Computed values

Formula & Symmetry & Theory & ΔE (vs. Ima2 phase) [meV/atom] \\
\hline
fluorite-type silica & - & DFT (PBE) & 1277 \\
Ca2In2O5 & I4/mmm & DFT (r2SCAN) & 446.3 \\